- bulk GaP (F-43m) in which 1.56% of the phosphorus sites are occupied by germanium (impurity density 3.9×10²⁰ cm⁻³), periodically repeated neutral dopants, lattice constants fixed at the undoped r2SCAN values, no SOC: TASK on r²SCAN geometries (remark: the same calculation in HSE06 missed its lab check) calculated change in the band gap (undoped host with as many holes in jellium) 0.012 eV, optical effective mass (undoped host with as many holes in jellium) 0.424 m_e, unscreened plasma energy (undoped host with as many holes in jellium) 1.12 eV
- Si3Ge (P-4m2) with Zn on 2.08% of the Si sites (7.5×10²⁰ cm⁻³), ordered alloy, periodic array of neutral dopants, site beside 2 Si and 2 Ge, at the undoped r2SCAN lattice, site symmetry mm2, no spin-orbit coupling: DFT (r2SCAN) (remark: the same calculation in HSE06 missed its lab check; another form is close in energy, and other methods may prefer it) calculated change in the band gap (undoped host with as many holes in jellium) 0.031 eV, optical effective mass (undoped host with as many holes in jellium) 0.376 m_e, unscreened plasma energy (undoped host with as many holes in jellium) 2.35 eV